Simulation summary

Compound & Space group & Case & Functional & Remark & Result \\
\hline
wurtzite aluminum nitride & - & Ge substituting for Al paired with Ge substituting for Al, Q = +1, S = 1/2, point group ~Cs & HSE06 & this charge is never the stable one & total spin-up minus spin-down population of the Al atoms 0.10 electrons; total spin-up minus spin-down population of the Ge atoms 0.32 electrons; total spin-up minus spin-down population of the N atoms 0.58 electrons \\
alpha-Al2O3 & R-3c & Ir on Al's site, charge -1, spin 1/2, about C1 symmetry & DD-PBE0 on HSE06 geometries & - & total spin-up minus spin-down population of the Al atoms 0.00 electrons; total spin-up minus spin-down population of the Ir atoms 0.74 electrons; total spin-up minus spin-down population of the O atoms 0.26 electrons \\
HfSiO4 (hafnium orthosilicate) & I41/amd, #141 & Al substituting for Si paired with Ti substituting for Hf, Q = 0, S = 1/2, point group ~Cs & PBEsol on HSE06 geometries & - & total spin-up minus spin-down population of the Al atoms -0.01 electrons; total spin-up minus spin-down population of the Hf atoms -0.02 electrons; total spin-up minus spin-down population of the O atoms 1.05 electrons; total spin-up minus spin-down population of the Si atoms -0.01 electrons; total spin-up minus spin-down population of the Ti atoms -0.02 electrons \\